DFT results

With HISS, we obtain for a germanium vacancy near the interface of SiO2 with the (001) surface of relaxed Si0.25Ge0.75 (at a depth of 6.1 Å in the Si0.25Ge0.75 from interface 2, with 3 Ge + 1 Si as nearest neighbors) (remark: one site in one model; the same calculation in HSE06 missed its lab check) a (0/-1) charge transition level above the VBM of Si0.25Ge0.75 of 0.32 eV.